DFT results

crystal	system	theory	remark	result
pyridine adsorbed on bare tetragonal SrTiO3(001), SrO-ended	coverage 0.83 per nm², intact	r2SCAN+rVV10	the real surface's reconstruction is left out	substrate deformation energy E_def,sub 0.03 eV; deformation energy of the adsorbate 0.01 eV; interaction energy of the strained adsorbate and surface in the distortion/interaction analysis -0.78 eV; nonlocal correlation contribution to the adsorption energy (dispersion) -0.30 eV
acetic acid adsorbed on fluorinated bixbyite Y2O3(111), with 9.3 F per nm²	molecular adsorption, coverage 0.52 nm⁻²	r2SCAN+rVV10	one of several forms of this termination; at best metastable, as a reacted form is lower in r2SCAN+rVV10	substrate deformation energy E_def,sub 0.21 eV; deformation energy of the adsorbate 0.11 eV; interaction energy of the strained adsorbate and surface in the distortion/interaction analysis -1.53 eV; nonlocal correlation contribution to the adsorption energy (dispersion) -0.18 eV
adsorbed O2 on bare amorphous HfO2	molecular adsorption, coverage 0.84 nm⁻²	r2SCAN+rVV10	one small patch, and a learned potential made the glass	substrate deformation energy E_def,sub 0.04 eV; deformation energy of the adsorbate 0.00 eV; interaction energy of the strained adsorbate and surface in the distortion/interaction analysis -0.43 eV; nonlocal correlation contribution to the adsorption energy (dispersion) -0.13 eV; zero-point energy change upon adsorption (ΔZPE) 0.03 eV; highest adsorbate harmonic frequency 1577 cm⁻¹
dicobalt hexacarbonyl tert-butylacetylene adsorbed on hydroxylated hexagonal La2O3(0001), with 10.0 OH per nm²	coverage 0.83 per nm², intact	r2SCAN+rVV10	one of several forms of this termination; the surface is metastable, as it has a lower form; a bond of the surface opens	substrate deformation energy E_def,sub 2.25 eV; deformation energy of the adsorbate 1.95 eV; interaction energy of the strained adsorbate and surface in the distortion/interaction analysis -5.97 eV; nonlocal correlation contribution to the adsorption energy (dispersion) -0.84 eV
Si(OEt)4 adsorbed on GaN(0001), with NH2 on three in four of the top Ga atoms and NH3 on the rest	molecular adsorption, coverage 0.95 nm⁻²	r2SCAN+rVV10	the slab has an unscreened polarization field	substrate deformation energy E_def,sub 0.02 eV; deformation energy of the adsorbate 0.10 eV; interaction energy of the strained adsorbate and surface in the distortion/interaction analysis -0.96 eV; nonlocal correlation contribution to the adsorption energy (dispersion) -0.61 eV
CH4 adsorbed at the a-Si3N4 surface with 4.3 nm⁻² F and 4.3 nm⁻² NH	molecular adsorption, coverage 0.86 nm⁻²	r2SCAN+rVV10	one small patch, and a learned potential made the glass; the surface is metastable, as it has a lower form	substrate deformation energy E_def,sub 0.00 eV; deformation energy of the adsorbate 0.00 eV; interaction energy of the strained adsorbate and surface in the distortion/interaction analysis -0.23 eV; nonlocal correlation contribution to the adsorption energy (dispersion) -0.14 eV; zero-point energy change upon adsorption (ΔZPE) 0.03 eV; highest adsorbate harmonic frequency 3140 cm⁻¹
WCl5 adsorbed on germanium (100)-(2×1) terminated with one H per dimer atom	molecular adsorption, coverage 0.78 nm⁻²	r2SCAN+rVV10	-	substrate deformation energy E_def,sub 0.17 eV; deformation energy of the adsorbate 0.33 eV; interaction energy of the strained adsorbate and surface in the distortion/interaction analysis -1.40 eV; nonlocal correlation contribution to the adsorption energy (dispersion) -0.49 eV; zero-point energy change upon adsorption (ΔZPE) 0.02 eV; highest adsorbate harmonic frequency 386 cm⁻¹
trimethyl indium adsorbed on the bare (100) facet of ZrN	molecular adsorption, coverage 0.73 nm⁻²	r2SCAN+rVV10	at best metastable, as a reacted form is lower in r2SCAN+rVV10	substrate deformation energy E_def,sub 0.10 eV; deformation energy of the adsorbate 0.42 eV; interaction energy of the strained adsorbate and surface in the distortion/interaction analysis -2.41 eV; nonlocal correlation contribution to the adsorption energy (dispersion) -0.54 eV
adsorbed MoO2Cl2 on rutile GeO2(110) after fluorination to 5.6 terminal plus 5.6 bridging F per nm²	molecular adsorption, coverage 0.93 nm⁻²	r2SCAN+rVV10	at best metastable, as a reacted form is lower in r2SCAN+rVV10	substrate deformation energy E_def,sub 0.01 eV; deformation energy of the adsorbate 0.03 eV; interaction energy of the strained adsorbate and surface in the distortion/interaction analysis -0.54 eV; nonlocal correlation contribution to the adsorption energy (dispersion) -0.31 eV; zero-point energy change upon adsorption (ΔZPE) 0.02 eV; highest adsorbate harmonic frequency 1034 cm⁻¹
GaMe3 adsorbed on GaAs(100)-(2×2), ending in As-S pairs	molecular adsorption, coverage 0.78 nm⁻²	r2SCAN+rVV10	at best metastable, as a reacted form is lower in r2SCAN+rVV10	substrate deformation energy E_def,sub 0.02 eV; deformation energy of the adsorbate 0.11 eV; interaction energy of the strained adsorbate and surface in the distortion/interaction analysis -0.95 eV; nonlocal correlation contribution to the adsorption energy (dispersion) -0.37 eV
MoO2Cl2 adsorbate on the W-terminated face of bare WC(0001)	molecular adsorption, coverage 1.14 nm⁻²	r2SCAN+rVV10	partly dissociated, with a bond stretched by over 18%; at best metastable, as a reacted form is lower in r2SCAN+rVV10	substrate deformation energy E_def,sub 0.43 eV; deformation energy of the adsorbate 4.35 eV; interaction energy of the strained adsorbate and surface in the distortion/interaction analysis -9.20 eV; nonlocal correlation contribution to the adsorption energy (dispersion) -0.66 eV; zero-point energy change upon adsorption (ΔZPE) 0.02 eV; highest adsorbate harmonic frequency 721 cm⁻¹
WCl5 on the bare (110) surface of rutile TiO2	molecular adsorption, coverage 0.87 nm⁻²	r2SCAN+rVV10	the gap nearly closes, so it's sensitive to the cell and method; at best metastable, as a reacted form is lower in r2SCAN+rVV10	substrate deformation energy E_def,sub 1.72 eV; deformation energy of the adsorbate 1.06 eV; interaction energy of the strained adsorbate and surface in the distortion/interaction analysis -4.09 eV; nonlocal correlation contribution to the adsorption energy (dispersion) -0.58 eV; zero-point energy change upon adsorption (ΔZPE) 0.03 eV; highest adsorbate harmonic frequency 381 cm⁻¹